Calculations on a Ga atom (bonded to 5 O; 2.94 Å from the defect) at an O vacancy holding one H (charge +1; as H on metal; the missing O was bonded to 3 In; nearest metals In at 1.9 Å, In at 2.2 Å, In at 2.3 Å, Ga at 2.9 Å and Ga at 3.5 Å) in amorphous InGaZnO4 quenched at 3 K/ps with LAK on r2SCAN geometries (remark: such values missed their lab check; a learned potential made the glass) yield a quadrupole interaction constant C_Q of the ⁷¹Ga nucleus of -9.1 MHz.